DFT results

## Ga2Al4AsSb5 (P3m1, #156), magnesium atom occupying an aluminum lattice site (site 2 of 4), 1 out of 16
HSE06 results
remark: doubtful: it includes the strain energy of another functional's geometry
substitutional energy: 0.68 eV

## YSc4In3N8 (C2/m), neutral N vacancy (next to 2 In, 2 Sc and 2 Y), 32-atom cell, from the pure elements
r2SCAN results
ΔEf: 2.84 eV

## In3AsS3 (P1), Sn substituting for As, 1 in 4
r2SCAN results
unit-cell edge length a: 4.024 Å
unit cell dimension b: 7.278 Å
lattice parameter c: 7.304 Å
avg. dopant–NN distance (4 neighbors): 2.764 Å
relative change in mean atomic volume: 2.706 %

## BaO, thin (10-10)-oriented layer, ~8 Å thick, outermost Ba replaced by Ca
PBEsol+SOC results
ionization energy: 3.66 eV

## Sc2Te3(010) surface (C2/m, #12), 6.1 Å thick film
HSEsol results
calculated smallest direct gap: 1.407 eV

## CoAsS (Pmn21), (010) surface, 18.1 Å film
HISS results
remark: doubtful: this k-mesh is coarse for a metal
WF: 4.84 eV

## La5PSe4 (I4/mmm, #139), neutral lanthanum vacancy (next to 1 P and 5 Se), 30-atom simulation cell
HSE06 results
mean density of states in a window of roughly ±0.4 eV centred on EF: 0.360 states/eV per atom

## HfPtPdCu(100) surface (I-4m2, #119), 5.9 Å thick film
HSE06 results
WF: 4.31 eV

## Ru4RhAl5, thin (110)-oriented layer, parent-cubic {310} orientation, thickness of about 9 Å, with replacement of the outermost aluminum by gallium
HSE06 results
calculated band gap Eg: 0.00 eV

## ScAuZnIn(110) surface (F-43m, #216), 11.7 Å thick film
WC results
WF: 4.28 eV

## La5IrGa2 (Pbam, #55), neutral lanthanum vacancy (next to 1 Ir), 32-atom simulation cell
PBEsol results
mean density of states in a window of roughly ±0.4 eV centred on EF: 1.037 states/eV per atom

## La4Pt4MgIn (P4/m)
PET-OMAD-S (machine-learned potential) results
G_Hill: 16.43 GPa
E_Hill: 46.07 GPa
frequency of the highest optical mode at Γ in the computed cell: 178.8 cm-1
energy of mixing ΔE_mix (reference states: La2Pt2In and La2Pt2Mg, both in space group P4/mbm): -14.44 meV atom⁻¹
νH: 0.402
isotropic aggregate VP: 3.144 km/s

## Hg2ZnSTe2(100) surface (I-4m2, #119), 10.9 Å thick film
r²SCAN+D3(BJ)-ATM results
CBM depth below vacuum: 4.36 eV

## VMoAs4(010) surface (Cm, #8), 9.8 Å thick film
HSE06 results
WF: 4.64 eV

## ordered Si0.5Ge0.1Sn0.4 (C2, #5), gallium atom occupying a silicon lattice site (site 5 of 5), 1 out of 15
HSE06 results
calculated largest spacing between adjacent energy levels near the Fermi level: 0.332 eV
calculated occupied-unoccupied gap: 0.000 eV

## MoSiC2 (P-4m2, #115), neutral silicon on the molybdenum site, 32-site supercell, all Δμ = 0 relative to the elemental phases
LDA results
remark: doubtful: it includes the strain energy of another functional's geometry
ΔEf: -1.51 eV

## TiCrC2 (P63/mmc)
r2SCAN results
mean density of states in a window of roughly ±0.4 eV centred on EF: 0.217 states/eV per atom

## NbMoN2(11-20) surface (P6_3/mmc, #194), 4.3 Å thick film
PBEsol results
mean density of states in a window of roughly ±0.2 eV centred on EF: 0.848 states/eV per atom

## ordered Mg0.5Hg0.5Te(100) surface (Pmn2_1, #31), 4.6 Å thick film
WC results
ionization energy: 5.43 eV

## MgAg3ZnGa (P21/m), neutral Ga-on-Zn antisite, 36-atom cell
r2SCAN results
average outward relaxation of the first-neighbor shell around the defect: 0.022 Å
max. displacement of host atoms: 0.055 Å

## Pt2ZnGe2, thin (11-20)-oriented layer, roughly 9 angstroms thick, using the ordered phase's crystallographic axes, outermost platinum atoms replaced by nickel
r2SCAN results
mean density of states in a window of roughly ±0.2 eV centred on EF: 0.349 states/eV per atom

## SrCa5O6 (C2/m), (010) surface, 15.4 Å film
BLYP+D3(BJ) results
ionization energy: 2.93 eV

## HgZn4SeTe4 (R3m), (11-20) surface, 8.6 Å film
TM results
calculated smallest direct gap: 1.569 eV

## La3CuSnSe7 (P6_3, #173), arsenic atom occupying a selenium lattice site (site 1 of 3), 1 out of 14
r2SCAN results
unit-cell edge length a: 10.74 Å
lattice parameter c: 6.401 Å
⟨dNN⟩ at the dopant site: 2.477 Å
relative change in mean atomic volume: -0.160 %